HISS gives an O vacancy with added NH near the interface of amorphous Al2O3 on amorphous InGaZnO4 (2.0 Å into the amorphous Al2O3 from interface 1) (remark: one site in one model; a lower structure may be missing; includes a wider rearrangement of the stack; not checked against measurements) a dissociation energy into the defect plus a free NH radical (positive if bound), charge +2 conserved of 2.77 eV, a binding energy relative to an isolated NH radical (positive if bound) with the Fermi level at the valence band maximum of amorphous InGaZnO4 of 4.57 eV and a binding energy relative to an isolated NH radical (positive if bound) with the Fermi level at midgap of amorphous InGaZnO4 of 2.79 eV.